## laitakarite (Bi4Se3) in R-3m, Cr substituting for Bi (6-fold site), 1 in 16
rVV10 results
remark: doubtful: the moment doesn't fit the electron count, so bands are partly filled on this k-mesh
net spin magnetisation per cell: 3.236 Bohr magnetons
largest local magnetic moment (spin contribution): 3.154 Bohr magnetons

## K2AuSb in Cmcm, neutral K self-interstitial, supercell size: 32 atoms, reference: pure elements
r2SCAN+D3(BJ)-ATM results
remark: doubtful: it includes the strain energy of another functional's geometry
defect formation energy: 1.12 eV

## Sc3NiAl5 (10-10) in P-62m, film thickness 11.6 Å
DFT (LDA) results
remark: doubtful: it includes the strain energy of another functional's geometry
surface energy per unit area: 1.74 J m⁻²

## InAlAsSb in Pmn21, (110) surface, 3.7 Å film
SCAN results
remark: doubtful: it includes the strain energy of another functional's geometry
surface energy per unit area: 0.46 J m⁻²

## BaCu (11-20) in R-3m, film thickness 4.4 Å
DFT-HSE06 results
computed electronic band gap: 0.00 eV

## Ba2MgSn6 in P-3m1, (10-10) surface, 12.0 Å film
MVS results
work function Φ: 2.84 eV

## Hf2CuGe in P21/m, (001) surface, 14.0 Å film
HSEsol results
remark: doubtful: it includes the strain energy of another functional's geometry
surface energy per unit area: 2.48 J m⁻²

## Zr2Se3Te, two-dimensional crystal
DFT-PBEsol results
conduction band minimum below the vacuum level: 5.14 eV

## Hf2Ti2VSe10, Se-site As (next to 1 Hf and 2 Ti) in a sheet, 10% As-doped
DFT-PBEsol results
a-axis lattice constant: 3.507 angstrom
unit-cell parameter b: 30.18 angstrom
vertical height h between the lowest and highest atoms: 3.469 angstrom
average distance from the dopant site to its 3 nearest neighbors: 2.628 angstrom
relative variation of the area per atom: -1.774 %

## NaCd4As3 in R-3m, Cd-site Al (3-fold site), sublattice concentration 1/16
DFT-r2SCAN results
a-axis lattice constant: 4.472 angstrom
c-axis lattice parameter: 33.80 angstrom
average distance from the dopant site to its 3 nearest neighbors: 2.554 angstrom
relative variation of the volume per atom: -0.679 %

## Y2Sc5InN8 in C2/m, neutral Sc vacancy (site 3 of 3), 32-atom cell
DFT-PBEsol results
remark: doubtful
net spin magnetisation per cell: 1.021 Bohr magnetons

## BaNbP2O8 in C2/m, neutral O self-interstitial, cell size N_atoms = 36
optB88-vdW results
D(E) averaged from about 0.4 eV below to about 0.4 eV above EF: 0.207 states/eV per atom

## beta-As2Te3 in R-3m
HSE06+D3(BJ) results
computed maximum bandgap in the neighbourhood of the Fermi energy: 0.277 eV
computed HOMO-LUMO gap: 0.277 eV
experiment: As2Te3 (amorphous): optical gap = 0.87 eV

## MgAuIn (110) in F-43m, film thickness 9.1 Å
TASK results
work function Φ: 3.77 eV

## TiMnAl2 in P4/mmm
DFT-HSE06 results
D(E) averaged from about 0.4 eV below to about 0.4 eV above EF: 0.376 states/eV per atom
spin polarization around the Fermi energy: -29.19 %
largest local magnetic moment (spin contribution): 3.651 Bohr magnetons

## TaPt2Pd in Pmmn, Ta-site W, sublattice concentration 1/8
DFT-r2SCAN results
a-axis lattice constant: 4.572 angstrom
unit-cell parameter b: 5.544 angstrom
c-axis lattice parameter: 4.855 angstrom
average distance from the dopant site to its 12 nearest neighbors: 2.774 angstrom
relative variation of the volume per atom: -0.329 %

## Sc6Al2O in Fm-3m
OFR2 results
D(E) averaged from about 0.4 eV below to about 0.4 eV above EF: 0.971 states/eV per atom

## Rb2Mg3GeP4 in C222, neutral He interstitial defect, supercell size: 30 atoms, reference: pure elements
AM05 results
remark: doubtful: it includes the strain energy of another functional's geometry
defect formation energy: 0.51 eV

## Sc3Ni2Ga in P4/mmm
DFT (LDA) results
remark: doubtful: it includes the strain energy of another functional's geometry
ΔHf: -0.55 eV atom⁻¹

## MoNi2 in I4/mmm, (001) surface, 5.4 Å film
r2SCAN+rVV10 results
remark: doubtful: it includes the strain energy of another functional's geometry
surface energy per unit area: 2.68 J m⁻²

## MgY2HfO6 in R3, neutral Y vacancy (site 2 of 2), cell size N_atoms = 40
DFT-r2SCAN results
average outward displacement of the defect's nearest neighbors: 0.261 angstrom
maximum host-atom displacement: 0.283 angstrom

## BaBi2O6 in Fddd, Bi-site W, sublattice concentration 1/8
DFT-PBEsol results
substitution energy E_sub: -5.30 eV

## TiSi3O8 in Pmmm
LDA+U results
computed maximum bandgap in the neighbourhood of the Fermi energy: 1.179 eV
computed HOMO-LUMO gap: 1.179 eV

## ScAgTe2 in P-421m, (001) surface, 9.1 Å film
DFT-HSE06 results
conduction band minimum below the vacuum level: 3.85 eV